Calculated properties

Sc₂Zr₃CoNi₄Sn₅ (C2), (111) face by r2SCAN -> surface energy 1.82 J/m2
K₂TeO₃ (P3̄), (0001) face by r2SCAN+rVV10 (remark: may be polar) -> surface energy 0.67 J/m2